First-principles data

AgCoSeS (space group Cm) was studied in HSE06 hybrid DFT, where its E_f equals -0.39 eV atom⁻¹.
Within HSE06 hybrid DFT, Be2ZnSSe2 (space group Cmc21) is found to have a calculated smallest valence-to-conduction band gap at the same k-point of 4.460 eV.